DFT results

Task: estimate the r2SCAN result for PtPd$_2$Al in No. 69.
Answer: DOS within ~0.4 eV of E$_F$ 0.551 states/eV per atom

Q: What does PBEsol give for ordered Y$_2$HfAs$_{2.5}$P$_{0.5}$ in No. 8 (+2.4% axial strain along [010] at fixed cross-section)?
A: The DOS within ~0.4 eV of E$_F$ is 0.290 states/eV per atom, the elastic strain energy is 6.694 meV per atom and the uniaxial tensile stress (negative in compression) is 4.098 GPa.

Task: estimate the HSE06 result for CdHgSe2 in Imma.
Answer: DOS within ~0.4 eV of E$_F$ 0.158 states/eV per atom

Task: estimate the r2SCAN result for GdScCu4 in Pmna.
Answer: DOS within ~0.4 eV of E$_F$ 0.638 states/eV per atom, spin polarization near E$_F$ 1.44 % and maximum local spin moment 6.896 μB

Task: estimate the MVS result for PtNi$_3$Cu$_2$ in No. 164.
Answer: DOS within ~0.4 eV of E$_F$ 1.021 states/eV per atom, spin polarization near E$_F$ -70.27 % and maximum local spin moment 0.736 μB

Task: estimate the HSE06 result for Cu4PtNi in Pm.
Answer: DOS within ~0.4 eV of E$_F$ 0.309 states/eV per atom

Q: What does r2SCAN give for ordered Sr$_2$InZn$_3$Sn$_{1.5}$Ge$_{2.5}$ in No. 42 (constrained to the Sr$_4$In$_2$Au$_6$Sn$_3$Ge$_5$ lattice) (remark: doubtful)?
A: The DOS within ~0.4 eV of E$_F$ is 0.284 states/eV per atom.

Task: estimate the GAM result for Zn$_4$InPbSi$_2$As$_8$ in No. 38 (uniaxial [010] strain of +2%).
Answer: DOS within ~0.4 eV of E$_F$ 0.378 states/eV per atom, elastic strain energy 1.591 meV per atom and uniaxial tensile stress (negative in compression) 1.194 GPa

Task: estimate the rVV10 result for TaMnSe$_5$ in No. 11 (remark: not the ground state).
Answer: DOS within ~0.4 eV of E$_F$ 0.406 states/eV per atom, spin polarization near E$_F$ 21.78 % and maximum local spin moment 3.428 μB

Task: estimate the LDA result for MnCo2Al3 in I4/mmm.
Answer: DOS within ~0.4 eV of E$_F$ 0.682 states/eV per atom, spin polarization near E$_F$ -41.25 % and maximum local spin moment 1.297 μB

Task: estimate the TM result for ZrMoSn$_2$S$_8$ in No. 12.
Answer: DOS within ~0.4 eV of E$_F$ 0.452 states/eV per atom

Task: estimate the r2SCAN result for CaTi$_2$O$_4$ in No. 63.
Answer: DOS within ~0.4 eV of E$_F$ 0.420 states/eV per atom

Task: estimate the SOGGA result for MgZr$_3$C$_2$ in No. 194.
Answer: DOS within ~0.4 eV of E$_F$ 0.549 states/eV per atom

Q: What does r²SCAN+rVV10 give for InB$_5$N$_4$P$_2$ in No. 187?
A: The DOS within ~0.4 eV of E$_F$ is 0.132 states/eV per atom.

Q: What does PBEsol give for W$_4$ReMo$_3$Sn$_4$ in No. 38?
A: The DOS within ~0.4 eV of E$_F$ is 0.429 states/eV per atom.

Q: What does r2SCAN give for LaNi$_2$S$_4$ in No. 88 ((110)-layered antiferromagnetic order)?
A: The DOS within ~0.4 eV of E$_F$ is 0.532 states/eV per atom, the spin polarization near E$_F$ is -27.87 % and the maximum local spin moment is 0.733 μB.

Q: What does PBEsol give for Au$_8$InSn$_2$ in No. 12?
A: The DOS within ~0.4 eV of E$_F$ is 0.337 states/eV per atom.

Task: estimate the r2SCAN result for SrScS$_2$ in No. 74 (P$\bar{1}$-ordered).
Answer: DOS within ~0.4 eV of E$_F$ 0.432 states/eV per atom and energy relative to the R$\bar{3}$m ordering 74.91 meV per atom

Q: What does r2SCAN give for ZrTi$_6$C$_2$N$_5$ in No. 8 (-3% axial strain along [010] at fixed cross-section)?
A: The DOS within ~0.4 eV of E$_F$ is 0.319 states/eV per atom, the elastic strain energy is 18.94 meV per atom and the uniaxial tensile stress (negative in compression) is -21.06 GPa.

Q: What does PBEsol give for AgCuHgGeSe$_4$ in No. 40 (uniaxial [100] strain of +1.2%)?
A: The DOS within ~0.4 eV of E$_F$ is 0.404 states/eV per atom, the elastic strain energy is 0.439 meV per atom and the uniaxial tensile stress (negative in compression) is 0.543 GPa.

Q: What does LDA give for CaMg2Hf9N3 in P-3m1?
A: The DOS within ~0.4 eV of E$_F$ is 0.617 states/eV per atom.

Task: estimate the r2SCAN result for V6AgSe8 in R-3.
Answer: DOS within ~0.4 eV of E$_F$ 0.759 states/eV per atom, G$_{VRH}$ 21.40 GPa, polycrystalline Young's modulus (Hill) 58.32 GPa, single-crystal elastic constant C11 91.00 GPa, single-crystal elastic constant C12 51.34 GPa and single-crystal elastic constant C13 48.26 GPa

Q: What does LDA give for PtSi in Pmmn?
A: The DOS within ~0.4 eV of E$_F$ is 0.271 states/eV per atom.

Q: What does r2SCAN give for Sn$_3$Pb$_3$C$_4$Ge$_2$ in No. 156 (under an applied pressure of 1 GPa)?
A: The DOS within ~0.4 eV of E$_F$ is 0.171 states/eV per atom.